{"compound": "SiH3(NiPr2) adsorbed on a bare CoSi2(111) slab with a Si-Co-Si surface trilayer", "system": "coverage 0.91 per nm², reacted: split into SiC6H16N (on Co and Si) and H (on Co and Si), 1 Si-H bond opened", "method": "rev-vdW-DF2", "remark": "not checked against measurements; other products may be lower", "reactive adsorption energy from the gas (negative if exothermic) [eV]": -1.79}
{"compound": "bare (111)-oriented rhodium surface", "system": "Cl atom (in C2H6ClSi; bonded to Si, and to Rh of the surface) of reacted SiMe2Cl2 (split into C2H6ClSi (on Rh) and Cl (on Rh)), coverage 1.01 per nm²", "method": "RPBE ΔSCF on r2SCAN+rVV10 geometries", "remark": "its lab check passed, but had no case like this; other products may be lower", "core-level Cl 2p3/2 binding energy (from the Fermi level, calibrated to one measured line) [eV]": 198.82}
{"compound": "gas-phase dissociative ionization e⁻ + CuCl(NMe3) → Cu(NMe3)⁺ + Cl + 2 e⁻", "method": "B2GP-PLYP-D3(BJ)//ωB97X-D3(BJ)", "remark": "not checked against measurements", "thermochemical threshold energy at 0 K [eV]": 10.54}
{"compound": "amorphous InGaZnO4 (cooled at 270 K/ps)", "system": "O atom (neighbours Ga at 1.83 Å (which has 4 O), In at 2.15 Å (4 O), In at 2.22 Å (6 O), In at 2.31 Å (5 O); 2.43 Å from the defect) at an O vacancy (charge +1; the missing O was bonded to 2 In, 1 Ga and 1 Zn; nearest metals In at 1.9 Å, Zn at 2.3 Å, In at 2.8 Å, Ga at 3.3 Å and Ga at 3.4 Å)", "method": "LAK on r2SCAN geometries", "remark": "a learned potential made the glass; it may ionize in a larger cell; this form is never the stable one in HSE06", "net s spin on the atom (in its PAW sphere) [electrons]": 0.010, "net p spin on the atom (in its PAW sphere) [electrons]": 0.071}
{"compound": "Σ59 (7-13)[11-2] symmetric tilt grain boundary in CsCl-type NiAl", "method": "r²SCAN", "remark": "not checked against measurements", "work of separation [J/m²]": 3.47}
{"compound": "gallium(III) arsenide", "system": "complex of a vacancy on the Ga sublattice and an O-on-As substitution, charge -1, spin 1/2, about Cs symmetry, nucleus: As with 4 Ga at 2.45 to 2.50 Å, 4.17 Å from the atom with the most spin, mean of 2 alike", "method": "r2SCAN on HSE06 geometries", "remark": "the isotropic part lacks core polarization; in a test radical the isotropic part was over 25% off the all-electron value", "isotropic ⁷⁵As hyperfine coupling a [MHz]": 24.5, "axial ⁷⁵As hyperfine coupling b (A∥ = a + 2b) [MHz]": 15.7}
{"compound": "Ti-substituted Pca2₁ Hf0.5Zr0.5O2, 6.25% of cation sites", "system": "(111) film at -1% biaxial strain, one quasi-random Hf15Zr15Ti2O64 cell, uniform polarization reversal with the polar and spacer layers swapping roles", "method": "r²SCAN", "remark": "not checked against measurements", "energy of the reversed state relative to the start, with the dopants left in place [meV per formula unit]": -0.1, "spontaneous polarization (half the charge switched along c) [μC/cm²]": 53.8}
{"compound": "surface reaction CH2NH2_ads → CHNH2_ads + H_ads on CoAl(110), Al/Co termination", "method": "RPBE//rev-vdW-DF2", "remark": "not checked against measurements", "reaction energy (each species adsorbed separately) [eV]": -0.26}